According to LAK on r2SCAN geometries, an O atom (neighbours Ga at 1.85 Å (which has 4 O), In at 2.09 Å (5 O), In at 2.17 Å (5 O); 2.74 Å from the defect) at an O vacancy holding one H (charge -1; as H on metal; the missing O was bonded to 2 In, 1 Ga and 1 Zn; nearest metals In at 1.5 Å, In at 1.8 Å, In at 2.6 Å, In at 2.8 Å and Ga at 3.4 Å) in amorphous multicomponent oxide with In, Ga and Zn cations in a mole ratio of 2:3:1 (remark: such values missed their lab check; a learned potential made the glass; metals trap two of the electrons, and in HSE06 such forms are almost never as stable as charge +1) has an electric quadrupole coupling constant C_Q of the O-17 nucleus of 5.41 MHz and a η_Q of 0.28. According to r2SCAN with semicore states, an O atom (bonded to 1 In, 1 Ga and 1 Zn at 2.01 to 2.12 Å) in InGaZnO4 quenched into the amorphous state at 270 K ps⁻¹ (defect-free, melt-quenched sample 3) (remark: such values missed their lab check; a learned potential made the glass) has an electric quadrupole coupling constant C_Q of the O-17 nucleus of 3.09 MHz. According to HSE06 on r2SCAN geometries, an O atom (bonded to 3 In and 1 Zn; 3.63 Å from the defect) at interstitial H (charge +1; as a hydroxyl; nearest metals Zn at 2.5 Å, In at 2.5 Å, Ga at 2.6 Å, Zn at 2.7 Å and Zn at 3.0 Å) in amorphous In-Ga-Zn oxide (In:Ga:Zn = 5:1:6) (remark: such values missed their lab check; a learned potential made the glass; includes a lasting rearrangement of the glass) has an electric quadrupole coupling constant C_Q of the O-17 nucleus of -0.81 MHz. According to HSE06 on r2SCAN geometries, an O atom (bonded to 2 Ga and 1 Zn; 3.09 Å from the defect) at an O vacancy (charge 0; the missing O was bonded to 1 Ga and 3 Zn; nearest metals Zn at 1.5 Å, Ga at 1.7 Å, Zn at 1.8 Å, Zn at 2.5 Å and Ga at 3.3 Å) in amorphous oxide of Ga and Zn in the atomic ratio 1:1 (remark: such values missed their lab check; a learned potential made the glass) has an electric quadrupole coupling constant C_Q of the O-17 nucleus of -4.53 MHz. At the LAK on r2SCAN geometries level, an O atom (bonded to 2 In, 1 Ga and 1 Zn at 1.87 to 2.51 Å) in amorphous multicomponent oxide with In, Ga and Zn cations in a mole ratio of 2:1:2 (defect-free, melt-quenched sample 2) (remark: such values missed their lab check; a learned potential made the glass) shows an electric quadrupole coupling constant C_Q of the O-17 nucleus of -1.95 MHz. At the r2SCAN with semicore states level, an O atom (bonded to 4 Zn at 1.95 to 2.10 Å) in amorphous oxide of In and Zn in the atomic ratio 1:5 (defect-free, melt-quenched sample 2) (remark: such values missed their lab check; a learned potential made the glass) shows an electric quadrupole coupling constant C_Q of the O-17 nucleus of -1.66 MHz. At the r2SCAN level, an O atom (bonded to 3 In and 1 Zn; to 3 In without the defect; 2.92 Å from the defect) at interstitial H (charge -1; as a hydroxyl; nearest metals Ga at 2.4 Å, In at 2.6 Å, Zn at 2.7 Å, In at 2.7 Å and In at 2.9 Å) in amorphous In-Ga-Zn oxide (In:Ga:Zn = 3:1:2) (remark: such values missed their lab check; a learned potential made the glass; metals trap two of the electrons, and in HSE06 such forms are almost never as stable as charge +1; includes a lasting rearrangement of the glass) shows an electric quadrupole coupling constant C_Q of the O-17 nucleus of 2.64 MHz and a η_Q of 0.57. According to LAK on r2SCAN geometries, an O atom (bonded to 1 In and 3 Zn; 2.57 Å from the defect) at interstitial H (charge +1; as a hydroxyl; nearest metals Zn at 2.5 Å, Zn at 2.5 Å, Zn at 2.6 Å, Zn at 2.6 Å and Zn at 2.6 Å) in amorphous oxide of In and Zn in the atomic ratio 1:3 (remark: such values missed their lab check; a learned potential made the glass; includes a lasting rearrangement of the glass) has an electric quadrupole coupling constant C_Q of the O-17 nucleus of 2.70 MHz.